Cd2HgS2Se (space group Cmc2_1, No. 36) by r²SCAN → volume per atom 27 Å^3/atom
Mg2CdSe3 (space group Cc, No. 9), substitutional I impurity at the Se site (site 2 of 3), 1 of 18 replaced by r²SCAN+rVV10 (remark: doubtful: it includes the strain energy of another functional's geometry) → energy of substitution 1.9 eV
Ag3SnSe3 (space group R-3, No. 148), substitutional Ga impurity at the Sn site, 1 of 4 replaced by SOGGA (remark: doubtful: it includes the strain energy of another functional's geometry) → energy of substitution 0.3 eV
SrCa2Au (space group P4mm, No. 99), (110) face, d_slab = 8.0 Å by HSE12s+SOC → electronic density of states near the Fermi level (within about 0.2 eV) 0.742 states/eV per atom
Hf3Ti2N5 (space group I4/mmm), Pb substituting for Hf (site 2 of 2), 1 in 15 by HSE06 (remark: doubtful: it includes the strain energy of another functional's geometry) → energy of substitution 8.2 eV
Mg4SiGeO8 (space group P3m1, No. 156) by r²SCAN-L → conduction-band effective mass 0.45 m_0
MgScCu2 (space group Fm-3m, No. 225), (110) face, d_slab = 8.9 Å by r²SCAN+D3(BJ) → electronic density of states near the Fermi level (within about 0.2 eV) 0.687 states/eV per atom
RhPd3Te6 (space group R3, No. 146), substitutional Cl impurity at the Te site (site 2 of 2), 1 of 18 replaced by HSE06 → electronic density of states near the Fermi level (within about 0.4 eV) 0.405 states/eV per atom
In5N2As2Sb (space group Cm, No. 8), (010) face, d_slab = 6.0 Å by r²SCAN → surface energy γ 0.6 J m⁻²
Ti5Al2CN2 (space group R-3m, No. 166), neutral vacant Ti site (next to 3 N), 40-atom supercell by r²SCAN → mean radial shift ⟨Δr⟩ of the defect's first neighbours (negative if inward) 0.067 Å, maximum change in position of a host atom 0.081 Å
ZrMoWO8 (space group Cm, No. 8) by rSCAN (remark: doubtful: it includes the strain energy of another functional's geometry) → formation energy from the elements -2.6 eV per atom
NiCu2Sn4 (space group C2/m, No. 12), (001) face, d_slab = 10.3 Å by LDA → work function 4.4 eV
FePt6Cu (space group Fm-3m, No. 225), neutral Fe-on-Cu antisite, 32-atom cell, μi = μi(pure element) by PBEsol (remark: not the ground state) → formation enthalpy -0.5 eV
RbScS2, (11-20) film, about 10 Å thick, with Cs for the outermost Rb by PBEsol → ionisation energy 4.0 eV
In7P2As4Sb (space group R3m, No. 160), neutral Sb-on-As antisite (site 3 of 4), 42-atom cell, μi = μi(pure element) by SG4 (remark: doubtful: it includes the strain energy of another functional's geometry) → formation enthalpy 0.3 eV
TiPdNiSn (space group F-43m, No. 216), (110) face, d_slab = 6.6 Å by r²SCAN → average nearest-neighbor distance 2.617 Å, height difference between the highest and lowest nuclei in the film 4.813 Å, shortest interatomic distance 2.527 Å
GaAlP2 (space group C2/m), (100) surface, 6.4 Å film by HSE06 → conduction band minimum below the vacuum level 2.9 eV
ScHf3Te8 (space group C2/m), neutral Sc interstitial, 24-atom cell, from the pure elements by PET-OMat-S (machine-learned potential) (remark: doubtful: it includes the strain energy of another functional's geometry) → formation enthalpy -2.2 eV
Pd2Cu7 (space group P-31m, No. 162), (11-20) face, d_slab = 6.8 Å by r²SCAN+SOC → electronic density of states near the Fermi level (within about 0.2 eV) 0.386 states/eV per atom
YZr4N4 (space group I4/m, No. 87), (001) face, d_slab = 6.8 Å by r²SCAN+D3(BJ)-ATM → surface energy γ 1.7 J m⁻²
Nb2MoSi (space group P42/mmc) by PBEsol → bulk modulus K 220 GPa
CdGeAs2 (space group P-4m2, No. 115) by HSE06 → calculated bandgap 0.0 eV [measured: CdGeAs2 (I-42d): band gap = 0.53 eV]
Ti2Ge (space group I4/mmm, No. 139), (001) face, d_slab = 14.3 Å by LDA → electronic density of states near the Fermi level (within about 0.2 eV) 1.212 states/eV per atom
Mn2Fe5Al (space group I4/mmm, No. 139), (100) face, d_slab = 5.8 Å by MACE-MPA-0 (machine-learned potential) → surface energy γ 2.3 J m⁻²
Na3BiO4 (space group P2/c, No. 13), (110) face, d_slab = 8.5 Å by LDA (remark: doubtful: the cell's symmetry or starting geometry may have kept it from a lower structure) → conduction band minimum below the vacuum level 4.6 eV
CoTaNbSe6 (space group Cm, No. 8) by MGGAC → electronic density of states near the Fermi level (within about 0.4 eV) 0.387 states/eV per atom
Cu5ZnO8 (space group F-43m) by r²SCAN → electronic density of states near the Fermi level (within about 0.4 eV) 0.349 states/eV per atom, near-EF spin polarization 56.53 %, largest on-site spin moment 0.949 Bohr magnetons
RaMgPH (space group P3m1, No. 156) by PET-MAD-S 1.6 (machine-learned potential) → volume per atom 24 Å^3/atom
Sn3Si5C3Ge5 (space group Pm, No. 6), neutral C-on-Ge antisite (site 2 of 5), 32-atom cell, μi = μi(pure element) by PBEsol → formation enthalpy 1.6 eV
ScTlGeCl6, slab model of the (11-20) surface, film thickness ~10 Å, plane indexed on the ordered lattice, I replacing the outermost Cl atoms by vdW-DF3-opt2 → ionisation energy 6.7 eV
CaMg5Sn6, slab model of the (010) surface, t_film ≈ 14 Å, surface ∥ parent {110}_tet, Li replacing the outermost Mg by PBEsol → average nearest-neighbor distance 3.062 Å, thickness excluding van der Waals radii 11.87 Å, distance from a substituent to the closest unsubstituted atom of the slab 3.023 Å
AlNbCN (space group P3m1, No. 156), substitutional Hf impurity at the Nb site (next to 1 C and 4 N), 1 of 12 replaced by LDA → electronic density of states near the Fermi level (within about 0.4 eV) 0.177 states/eV per atom